Computed values

With HSE06 on r2SCAN+rVV10 geometries, we obtain for a free-standing (010) film of 6 cation layers cut from polar orthorhombic (Pca21) Hf0.5Zr0.5O2 (polar axis c, Hf and Zr in alternate planes, with 1 × (O replaced by NH) on each face per 27 Å² cell) (remark: not checked against measurements; the bare film is only metastable) a reaction energy relative to the bare film per O replaced by NH, with NH3 consumed and H2O released (negative if favorable) of 1.102 eV.
Calculations on a slab model of the orthorhombic Pca21 HfO2 (100) surface (free-standing, 6 cation layers) (polar axis c, with 2 × (O added as a peroxide) on each face per 25 Å² cell) with r2SCAN on r2SCAN+rVV10 geometries (remark: not checked against measurements; the bare film is only metastable) yield an oxygen adsorption energy E_ads per adatom in the peroxo configuration, with respect to the clean film and O2 (exothermic if negative) of 0.419 eV.
With HSE06 on r2SCAN+rVV10 geometries, we obtain for an isolated slab with 6 metal-atom layers built from bulk P42/nmc ZrO2 in the (110) orientation (indexed on a 3.6 × 3.6 × 5.2 Å cell, with 1 × (3 O replaced by 2 N) on each face per 26 Å² cell) (remark: not checked against measurements; the bare film is only metastable; it may have no barrier to the lower form; only metastable) a ΔE per 3 O → 2 N substitution (vs. bare film, NH3 in, H2O out, negative if favorable) of 4.395 eV and an ionisation energy minus that of the adsorbate-free film (taken from the bulk valence band edge, mean of both sides) of 0.20 eV.